HSE06 ΔSCF on r2SCAN+rVV10 geometries gives a Hf atom (bonded to 6 C and 2 Cl, and to 2 O of the surface) of intact adsorbed HfCp2Cl2 on monoclinic ZrO$_2$($\bar{1}$11) hydroxylated to 4.5 bridged OH groups/nm² (at a coverage of 0.75/nm²) (remark: its lab check passed, but had no case like this; partly dissociated, with a bond stretched by over 18%; its calibration, in a metal, may not carry over; at best metastable, as a reacted form is lower; a bond of the surface opens; less sure for a transition metal in a compound) a Hf 4f7/2 core-level binding energy (CLBE, from the surface's pre-adsorption vacuum level, aligned to one measured peak) of 21.18 eV.